First-principles data

Task: estimate the MACE-MPA-0 (machine-learned potential) result for RbMgAuTe2 (Cmme, #67).
Answer: volume 36 Å³/atom

Q: What does rev-vdW-DF2 give for Li2PdI6 (P-31m, #162)?
A: The shear modulus (Hill average) is 4.53 GPa, the Young's modulus (Hill average) is 12.23 GPa, the elastic constant C11 is 33.95 GPa, the elastic constant C12 is 8.62 GPa and the elastic constant C13 is 5.39 GPa.